Calculated properties

| Formula | Symmetry | System | expt. | Method | Remark | Result |
|---|---|---|---|---|---|---|
| Ti2Pt2GeSi | R3m | +0.8% biaxial strain in the (0001) plane | - | optB88-vdW | doubtful: it includes the strain energy of another functional's geometry | total energy per atom referenced to zero strain 1.613 meV per atom |
| SnCaHf2O6 | Pmm2 | at 6 GPa | - | RPBE | - | calculated lowest direct bandgap 3.026 eV |
| PbGeCS | P3m1 | -0.5% biaxial strain in the (0001) plane | - | PBE+D3(BJ) | - | total energy per atom referenced to zero strain 0.838 meV per atom; mean in-plane stress σ∥ (positive = tensile) -1.220 GPa |
| TiV4Zn3 | Ibam | - | - | PBE | - | formation energy per atom 0.13 eV/atom |
| SnHf3O8 | P3m1 | - | - | LDA | - | unit-cell edge length a 6.271 Å; cell length c 10.23 Å; calculated density 3.728 g/cm^3; mean nearest-neighbour distance 1.917 Å; minimum distance from Sn to its nearest neighbors 1.919 Å; longest Sn–neighbour distance in the first coordination sphere 1.919 Å |
| Ba3Pb3P4S16 | C2/m | - | - | PBEsol | - | me* 0.63 mₑ |
| SrPbSn2O6 | P4/mmm | - | - | PBE | doubtful: it includes the strain energy of another functional's geometry | formation energy per atom -1.75 eV/atom |
| wurtzite zinc monoxide | - | +1% uniaxial strain along [11-20] | - | PBE | - | softest optical mode frequency at q = 0 (negative if unstable) 90.56 1/cm |
| WRu3O8 | Pmmm | +1% biaxial strain in the (001) plane | - | r²SCAN | - | longest Ru–neighbour distance in the first coordination sphere 2.044 Å; relative change in the (001) interplanar spacing -0.518 % |
| B2 ScRu | Pm-3m | +1.5% uniaxial strain along [110] | - | PBE | - | calculated Eg 0.00 eV |
| Sc2In3GaN6 | P4mm | - | - | PET-OMAD-S (machine-learned potential) | - | softest optical mode frequency at q = 0 (negative if unstable) -117.2 1/cm |
| alpha-Hg2MoO4 | C2/c | +0.8% uniaxial strain along [001] | - | HSE06@PBE | doubtful: the k-points may have missed a band edge, or a crossing of bands | calculated Eg 2.60 eV |
| InGaAl8As10 | Cm | +2% biaxial strain in the (100) plane | - | PBE | - | harmonic mean of the directional hole effective masses 0.168 mₑ; total energy per atom referenced to zero strain 8.149 meV per atom; mean in-plane stress σ∥ (positive = tensile) 2.645 GPa |
| BST 50/50 (BaSrTi2O6) | P4mm | - | - | PET-MAD-S 1.6+D3(BJ) (machine-learned potential) | - | mean atomic volume 12.3 Å³ per atom |
| ThCr2Si2-type LaCo2Si2 | I4/mmm | - | - | PBE | - | density of states within about 0.2 eV of the Fermi energy 0.799 states/eV per atom; directionally averaged bare plasma frequency 3.869 eV; Drude ħω_p (ab-plane component) 3.159 eV; ħω_p,c 4.996 eV; (ρλ)_avg over directions 13.75 10⁻¹⁶ Ω m²; ρλ perpendicular to the c-axis 18.21 10⁻¹⁶ Ω m² |
| CdTeMoO6 | P-421m | +2.4% biaxial strain in the (001) plane | unstrained CdTeMoO6 (tetragonal, P-421m): band gap = 3.59 eV | HSE06@PBE | - | calculated lowest direct bandgap 4.678 eV |